First-principles data

Q: What does r2SCAN give for TaInS2 (P-6m2, No. 187) (+1.2% axial strain in the [0001] direction)?
A: The density of states within about 0.2 eV of the Fermi level is 0.352 states/eV per atom, the mean Fermi velocity is 5.390 10⁵ m/s, the Drude plasma energy (mean over directions) is 3.875 eV, the Drude plasma energy (in the basal plane) is 4.265 eV, the Drude plasma energy (along c) is 2.943 eV and the resistivity times mean free path, ρλ (mean over directions) is 21.15 10⁻¹⁶ Ω m².

Task: estimate the SCAN result for Co3Rh (Pm-3m).
Answer: density of states within about 0.2 eV of the Fermi level 0.771 states/eV per atom, mean Fermi velocity 4.428 10⁵ m/s, spin polarisation near the Fermi level -51.50 % and largest spin moment on one atom 2.058 μB

Q: What does LDA (VWN) give for LaIrGa3 (I4mm, No. 107)?
A: The density of states within about 0.2 eV of the Fermi level is 0.590 states/eV per atom.

Task: estimate the r2SCAN result for Pb2MgCrO6 (I4/m, No. 87).
Answer: density of states within about 0.2 eV of the Fermi level 0.100 states/eV per atom

Q: What does rev-vdW-DF2 give for HfNbSn (I4/mmm, No. 139)?
A: The density of states within about 0.2 eV of the Fermi level is 0.562 states/eV per atom.

Q: What does BEEF-vdW give for Ti3Zn (I4/mmm)?
A: The density of states within about 0.2 eV of the Fermi level is 1.028 states/eV per atom and the mean Fermi velocity is 1.959 10⁵ m/s.

Q: What does HSE12s give for ordered NbAs0.25P0.75 (C2, No. 5) (under biaxial strain of +1.5% in the (001) plane)?
A: The density of states within about 0.2 eV of the Fermi level is 0.089 states/eV per atom, the energy relative to the unstrained cell is 10.08 meV/atom and the mean in-plane stress, positive in tension is 6.513 GPa.

Q: What does MS2 give for MgYPdRh (F-43m, No. 216) (at the lattice parameters of MgYPdAg)?
A: The density of states within about 0.2 eV of the Fermi level is 0.498 states/eV per atom and the mean Fermi velocity is 4.503 10⁵ m/s.